Calculated properties

| compound | functional | remark | base-10 logarithm of the per-molecule reaction rate in s⁻¹ at 200 °C and p(co-reactant) = 100 Pa | base-10 logarithm of the per-molecule reaction rate in s⁻¹ at 300 °C and p(co-reactant) = 100 Pa | base-10 logarithm of the per-molecule reaction rate in s⁻¹ at 400 °C and p(co-reactant) = 100 Pa |
|---|---|---|---|---|---|
| gas-phase reaction FeCp2 + HF → FeCpF + CpH | transition-state theory on r²SCAN-D4//PBE0-D3(BJ) | not checked against measurements; the program warned about an electronic state; the products need a change of spin; the barrier from the reactants' complex may be much higher | -11.6 | -8.8 | -6.7 |
| gas-phase reaction SiMe4 + NH3 → SiMe3(NH2) + CH4 | transition-state theory on PBE0-D3(BJ) | not checked against measurements; the barrier from the reactants' complex may be much higher | -19.6 | -15.5 | -12.7 |
| gas-phase reaction SiMe2(OMe)2 + NH3 → SiMe2(NH2)(OMe) + MeOH | transition-state theory on r²SCAN-D4//PBE0-D3(BJ) | not checked against measurements; the barrier from the reactants' complex may be much higher | -11.4 | -9.0 | -7.3 |
| the gas-phase reaction Bi(NMe2)3 + H2O → Bi(NMe2)2(OH) + HNMe2 | transition-state theory on r²SCAN-D4//PBE0-D3(BJ) | not checked against measurements; the barrier from the reactants' complex may be much higher | 3.9 | 3.7 | 3.5 |
| gas-phase reaction RuBr3 + NH3 → RuBr2(NH2) + HBr | transition-state theory on CCSD(T)//PBE0-D3(BJ) | not checked against measurements; the program warned about an electronic state; the products need a change of spin; the barrier from the reactants' complex may be much higher | -1.2 | -0.4 | 0.2 |
| gas-phase reaction Mo(OEt)6 + H2O → Mo(OH)(OEt)5 + EtOH | transition-state theory on ωB97M(2)//PBE0-D3(BJ) | not checked against measurements; the barrier from the reactants' complex may be much higher | -5.5 | -4.3 | -3.4 |
| gas-phase reaction Ni(EtCp)2 + NH3 → Ni(EtCp)(NH2) + EtCpH | transition-state theory on r²SCAN-D4//PBE0-D3(BJ) | not checked against measurements; the saddle lies below the separated products; the barrier from the reactants' complex may be much higher | -10.5 | -8.3 | -6.7 |
| the gas-phase reaction AlH3(NEtMe2) + H2O → AlH2(OH)(NEtMe2) + H2 | transition-state theory on PBE0-D3(BJ) | not checked against measurements; the barrier from the reactants' complex may be much higher | -0.8 | -0.3 | 0.1 |